Computed values

PET-OMat-S (machine-learned potential) run on RbLaIn2Cl6 (R3), +1.6% biaxial strain in the (10-10) plane finished: E_strained − E_unstrained = 0.575 meV per atom, average in-plane normal stress (+ tensile, − compressive) = 0.147 GPa
PET-OMAD-S (machine-learned potential) run on Ca6PtAg (Amm2), ε_[010] = +1.5%, uniaxial finished: E_strained − E_unstrained = 0.539 meV per atom, uniaxial stress σ (positive in tension) = 0.382 GPa
DFT (LDA) run on ScAlPAs (R3m), -0.5% (11-20) biaxial strain finished: E_strained − E_unstrained = 0.399 meV per atom, average in-plane normal stress (+ tensile, − compressive) = -0.542 GPa
DFT-r2SCAN run on MgZn3O4 (P-43m), -1.5% uniaxial strain along [001] finished: E_strained − E_unstrained = 0.500 meV per atom, uniaxial stress σ (positive in tension) = -0.785 GPa
DFT-PBEsol run on Ba2GeSe4 (Ama2), -0.8% (001) biaxial strain finished: E_strained − E_unstrained = 0.501 meV per atom, average in-plane normal stress (+ tensile, − compressive) = -0.323 GPa
DFT-PBEsol run on antifluorite dimagnesium silicide, +1.5% [001]/[110] shear strain finished: E_strained − E_unstrained = 0.687 meV per atom, shear component of the stress tensor = 0.694 GPa
MACE-MPA-0 (machine-learned potential) run on MgHg3ZnTe5 (R3m), ε_[11-20] = +1.2%, uniaxial finished: E_strained − E_unstrained = 0.610 meV per atom, uniaxial stress σ (positive in tension) = 0.463 GPa
HSEsol+SOC run on BaAsF (Cmcm), +1% biaxial strain in the (001) plane finished: E_strained − E_unstrained = 1.608 meV per atom, average in-plane normal stress (+ tensile, − compressive) = 1.037 GPa
DFT-r2SCAN run on Ga7P3As3Sb (R3m), ε_[0001] = -1.2%, uniaxial finished: E_strained − E_unstrained = 1.519 meV per atom, uniaxial stress σ (positive in tension) = -1.801 GPa
DFT-r2SCAN run on orthorhombic zinc silicon nitride, +1% (001) biaxial strain finished: E_strained − E_unstrained = 3.024 meV per atom, average in-plane normal stress (+ tensile, − compressive) = 4.634 GPa
Stillinger-Weber (force field) run on ZnTe (zinc telluride), ε_[110] = +1.2%, uniaxial finished: E_strained − E_unstrained = 0.724 meV per atom, uniaxial stress σ (positive in tension) = 0.725 GPa
PET-OMat-S (machine-learned potential) run on AuBiS2 (R-3m), +0.75% (0001) biaxial strain finished: E_strained − E_unstrained = 0.436 meV per atom, average in-plane normal stress (+ tensile, − compressive) = 0.315 GPa
MACE-MPA-0 (machine-learned potential) run on Ru (elemental ruthenium), ε_[0001] = -1.5%, uniaxial finished: E_strained − E_unstrained = 5.602 meV per atom, uniaxial stress σ (positive in tension) = -8.667 GPa
r²SCAN+SOC run on AcSBr (P4/nmm), +1.2% uniaxial strain along [001] finished: E_strained − E_unstrained = 1.095 meV per atom, uniaxial stress σ (positive in tension) = 0.907 GPa
MACE-MPA-0 (machine-learned potential) run on NaAg2InCl6 (R3), -1.5% (0001) biaxial strain finished: E_strained − E_unstrained = 1.503 meV per atom, average in-plane normal stress (+ tensile, − compressive) = -0.619 GPa
PET-OMat-S (machine-learned potential) run on PtCoO2 delafossite, +1.5% (10-10) biaxial strain finished: E_strained − E_unstrained = 6.783 meV per atom, average in-plane normal stress (+ tensile, − compressive) = 6.787 GPa
MS0 run on AgGaSe2 (silver gallium diselenide) (P-4m2), ε_[110] = +0.8%, uniaxial finished: E_strained − E_unstrained = 0.283 meV per atom, uniaxial stress σ (positive in tension) = 0.356 GPa
DFT-PBEsol run on Ruddlesden-Popper dibarium stannate (I4/mmm), ε_[100] = +1.5%, uniaxial finished: E_strained − E_unstrained = 1.654 meV per atom, uniaxial stress σ (positive in tension) = 2.315 GPa
DFT-HSE06 run on Ga3AlN3As (Pm), +1.2% (001) biaxial strain finished: E_strained − E_unstrained = 3.492 meV per atom, average in-plane normal stress (+ tensile, − compressive) = 3.406 GPa
Tersoff (force field) run on zinc-blende ZnO, ε_[001] = +1.5%, uniaxial finished: E_strained − E_unstrained = 0.983 meV per atom, uniaxial stress σ (positive in tension) = 1.901 GPa
MACE-MPA-0+D3(BJ) (machine-learned potential) run on Sr3Bi2Se6 (R-3m), -1.5% [1-100] uniaxial strain, lateral dimensions fixed finished: E_strained − E_unstrained = 1.677 meV per atom, uniaxial stress σ (positive in tension) = -1.246 GPa
DFT (LDA) run on Sc2InN3 (I4/mmm), +2.25% biaxial strain in the (001) plane, other dimensions held finished: E_strained − E_unstrained = 16.31 meV per atom, average in-plane normal stress (+ tensile, − compressive) = 10.14 GPa
EAM (force field) run on PdAg5 (Cmmm), +2.4% biaxial strain in (100), no Poisson relaxation finished: E_strained − E_unstrained = 12.40 meV per atom, average in-plane normal stress (+ tensile, − compressive) = 4.652 GPa
DFT-r2SCAN run on Au2HPS4 (P1), +3% biaxial strain in the (001) plane finished: E_strained − E_unstrained = 1.613 meV per atom, average in-plane normal stress (+ tensile, − compressive) = 0.330 GPa